Calculated properties

clean Ru(0001) vs. amorphous InGaZnO4 with 6.9 OH/nm², initial uptake of bis(ethylcyclopentadienyl)ruthenium after the inhibitor (dimethylamino)trimethylsilane (100 Pa; a layer with a one-molecule gap in each cell wherever it stays), precursor partial pressure 10 Pa | transition-state theory on optB88-vdW//r2SCAN+rVV10 (no better than guessing on published processes) (remark: r2SCAN+rVV10 missed its lab check on sticking probabilities; first steps on ideal surfaces, not a film's selectivity; one patch of a glass that a learned potential made; the slab has a lower form; this approach missed its lab check on selectivity; uptake on InGaZnO4 may be too low; uptake on Ru(0001) may be too high) | base-10 logarithm of the uptake rate on Ru(0001) relative to InGaZnO4 at 150 °C: 42.4 | base-10 logarithm of the uptake rate on Ru(0001) relative to InGaZnO4 at 250 °C: 35.4 | base-10 logarithm of the uptake rate on Ru(0001) relative to InGaZnO4 at 350 °C: 30.6